Formula	Case	Functional	Remark	Result
α-cristobalite SiO2 (101) with silanol number αOH = 4.9 nm⁻² (single silanols)	Ir atom (in a molecule with no bond to the surface; bonded to 9 C) of intact adsorbed (1,5-cyclooctadiene)(ethylcyclopentadienyl)iridium, areal coverage of 0.61 per square nanometer	PBEsol ΔSCF on r²SCAN+rVV10 geometries	not checked against measurements; less sure for a transition metal in a compound	core-level Ir 4f7/2 binding-energy shift (relative to Ir bonded to 9 C in gaseous Ir(EtCp)(cod)) 0.22 eV
hydroxylated α-Al2O3(0001), with 15.3 bridging OH per nm²	Ir atom (in a molecule with no bond to the surface; bonded to 6 O) of intact adsorbed Ir(acac)3, coverage 0.73 per nm²	PBEsol ΔSCF on r²SCAN+rVV10 geometries	not checked against measurements; less sure for a transition metal in a compound	core-level Ir 4f7/2 binding-energy shift (relative to Ir bonded to 6 O in gaseous Ir(acac)3) -0.51 eV